Simulation summary

Compound  Space group  Functional  Result
tetragonal NbTaGe$_2$As$_2$  #99  r2SCAN  5d-projected electron count per Ta site in the occupied bands 4.1; Ta 5d-band center vs. E$_F$ (occupied states) -3.21 eV; 4d-projected electron count per Nb site in the occupied bands 4.3; Nb 4d-band center vs. E$_F$ (occupied states) -3.04 eV; 4s-projected electron count per Ge site in the occupied bands 1.2; Ge 4s-band center vs. E$_F$ (occupied states) -9.74 eV
monoclinic Sr$_2$Si$_2$Se$_5$  #14  r2SCAN+rVV10  conduction-band effective mass 1.20 m0
tetragonal Sc-Ir-Al compound ScIr$_4$Al$_3$  #123  r2SCAN  worst-axis resistivity scaling figure of merit ρ$_0$ × λ 33.1 ×10⁻¹⁶ Ω m²
rhombohedral magnesium manganese chloride (Mg$_3$MnCl$_8$)  #166  r2SCAN+U+rVV10  shear modulus G 13.6 GPa; modulus of elasticity in tension 34.3 GPa; Poisson's ratio 0.26; theoretical density 2.55 g/cm^3; K 20.2 GPa; universal anisotropy index A^U 3.6